## NaBaCePO6 (#216)
DFT-PBEsol results
formation enthalpy: -2.6 eV per atom

## InGa4AsSb4 (#160)
DFT-r2SCAN results
remark: doubtful: it includes the strain energy of another functional's geometry
formation enthalpy: -0.2 eV per atom

## NiCu2 (#225)
DFT-PBEsol results
formation enthalpy: 0.5 eV per atom

## AgCd2InSe4 (#8)
WC results
remark: doubtful: it includes the strain energy of another functional's geometry
formation enthalpy: -0.4 eV per atom

## InGaTe2 (#160)
r²SCAN+D3(BJ) results
remark: doubtful: it includes the strain energy of another functional's geometry
formation enthalpy: -0.4 eV per atom

## Bi2TiAlO6 (#123)
DFT-PBE results
formation enthalpy: -2.0 eV per atom

## Bi3InN4 (#139)
DFT-PBEsol results
formation enthalpy: 0.6 eV per atom

## AgAuBr2 (#156)
r²SCAN+D4 results
remark: doubtful: it includes the strain energy of another functional's geometry
formation enthalpy: -0.3 eV per atom

## PbZnSe2 (#166)
SevenNet-0 (machine-learned potential) results
remark: doubtful: it includes the strain energy of another functional's geometry
formation enthalpy: -0.5 eV per atom

## CrPdOSe (#8)
LAK results
remark: doubtful: it includes the strain energy of another functional's geometry
formation enthalpy: -0.8 eV per atom

## Li2MnSi2O6 (#15)
PBE+U results
formation enthalpy: -2.8 eV per atom

## InAlGa2As2P2 (#6)
DFT (LDA) results
formation enthalpy: -0.4 eV per atom